Calculated properties

dissociative electron ionisation of an isolated AuCl(NH₃) molecule giving neutral Au(NH₃), Cl⁺ and 2 outgoing electrons by ωB97M-V//ωB97X-D3(BJ) (remark: not checked against measurements) → reaction threshold energy from thermochemistry at 0 K 17.39 eV